Calculated properties

| Crystal | System | Functional | Remark | Result |
|---|---|---|---|---|
| gas-phase ion-pair formation e⁻ + HfCpBr2 → HfCpBr⁺ + Br⁻ + e⁻ | - | B2GP-PLYP-D3(BJ)//ωB97X-D3(BJ) | not checked against measurements | reaction threshold energy from thermochemistry at 0 K 7.86 eV |
| bare Cu(111) | Si atom (in CH3Cl2Si; bonded to C and 2 Cl, and to Cu of the surface) of reacted SiMeCl3 (split into CH3Cl2Si (on Cu) and Cl (on Cu)), coverage 1.14 per nm² | r²SCAN ΔSCF on r²SCAN+rVV10 geometries | its lab check passed, but had no case like this; other products may be lower | Si 2p3/2 BE (vs. E_F, one-point calibration to experiment) 100.87 eV |
| the gas-phase dissociative ionization e⁻ + TiCl4 → TiCl3 + Cl⁺ + 2 e⁻ | - | PBE0-D3(BJ)//ωB97X-D3(BJ) | not checked against measurements | reaction threshold energy from thermochemistry at 0 K 16.77 eV |
| amorphous Si3N4 with 4.3×10¹⁴ cm⁻² NH2 and 4.3×10¹⁴ cm⁻² NH | reaction N-H* + MoCl5 → N-MoCl4* + HCl at a full inhibitor layer of 2,2,6,6-tetramethyl-3,5-heptanedione (enol) (bound by Hthd + NH2* → C11H19O2* + NH3; 1.7 per nm²), cell footprint 1.16 nm² | rev-vdW-DF2//r²SCAN+rVV10 | not checked against measurements; its edge-sharing tetrahedra may be unusually reactive; one patch of a glass that a learned potential made; the by-product is still bonded; the slab has a lower form | energy of the byproduct-bound intermediate relative to the separated reactants 1.04 eV |